Calculated properties

DD-PBE0 gives H_i defect in amorphous In-Sn-Zn oxide, cation ratio In:Sn:Zn = 3:1:2 (remark: a learned potential made the glass; not checked against measurements) a σ[ε(+1/-1)] across samples (lowest-energy site for each q, only the hydride for q = -1) of 0.08 eV.